First-principles data

Crystal & Space group & Theory & Result \\
\hline
monoclinic Tl$_{2}$PuO$_{2}$Cl$_{4}$ & C2/m, #12 & r2SCAN+rVV10 & electron mass (along b) 7.4 m_e \\
Sr2CdNpO6 & P21/c & DFT-r2SCAN & electron mass (along b) 6.8 m_e; electron mass (at 3° from a) 7.1 m_e; electron mass (at 3° from the normal to the ab plane) 13 m_e \\
triclinic C₁₂H₁₆I₃KMnO₁₅ & P1 & r2SCAN+U+rVV10 & electron mass (at 20° from [101]) 5.9 m_e; electron mass (at 15° from [10−1]) 24 m_e \\
tetragonal Sr$_{2}$Ca$_{2}$As$_{2}$O & I4/mmm, #139 & r2SCAN+rVV10 & electron mass (in the ab plane) 0.21 m_e; electron mass (along c) 1.0 m_e \\